Computed values

a mean-field microkinetic model on optB88-vdW//rev-vdW-DF2 (worse than guessing on published processes) gives thermal ALD of CuAl on Al/Cu-terminated η2-CuAl(001) (axes b < c < a) from Cu(hfac)(cod), then Al(CH3)3 (doses: 10 Pa for 2 s then 100 Pa for 10 s, with 5 s purges, cod: 1,5-cyclooctadiene, hfac: hexafluoroacetylacetonate) (remark: this model missed its lab check; the precursor already loosens a ligand as it lands; the model has no sink for the precursor's carbon, so any that stays limits growth; saturation is unsure, as dense layers rebuild the surface; no growth of CuAl, with solid Al2O3 favoured; that may be false, as this functional puts deposition too far uphill) a net growth per cycle of aluminum at a deposition temperature of 100 °C of 0.00 atoms/nm², a net growth per cycle of copper at a deposition temperature of 100 °C of 0.00 atoms/nm², a net growth per cycle of aluminum at a deposition temperature of 200 °C of 0.00 atoms/nm² and a net growth per cycle of copper at a deposition temperature of 200 °C of 0.00 atoms/nm².